DFT results

r2SCAN+rVV10 run on Pr3IrTe4 [Cc] finished: crystallographic density D_x = 8.13 g/cm^3, energy relative to competing phases = 51 meV per atom